According to r2SCAN+rVV10, SrGaSbO [P63mc] has a volume of 23.3 Å³/atom.
According to LAK, Mg15Zn16Al2Si31P64 [C2] has a volume of 20.3 Å³/atom.
At the r2SCAN+rVV10 level, tetragonal GeSi2O6 [P42/mnm] shows a volume of 8.2 Å³/atom.
At the r2SCAN level, monoclinic NaSrCaSiO4F [P21/c] shows a volume of 13.7 Å³/atom.
According to r2SCAN+rVV10, cubic Ba4SiN4 [P-43n] has a volume of 19.1 Å³/atom.
According to r2SCAN, Na4CaOs3O12 [P3] has a volume of 12.3 Å³/atom.
According to r2SCAN+rVV10, orthorhombic LaBiO2Te [Cmcm] has a volume of 21.1 Å³/atom.
At the r2SCAN level, orthorhombic V12Re3Tc [Cmmm] shows a volume of 13.5 Å³/atom.
According to r2SCAN, monoclinic La2ThScNi4 [Pm] has a volume of 20.6 Å³/atom.
At the r2SCAN+rVV10 level, tetragonal La24AcAs23 [I422] shows a volume of 26.7 Å³/atom.
At the r2SCAN+rVV10 level, tetragonal KNaIr4Zn2Ge4 [P4mm] shows a volume of 18.9 Å³/atom.
At the r2SCAN level, hexagonal ThTa2 [P63/mmc] shows a volume of 22.7 Å³/atom.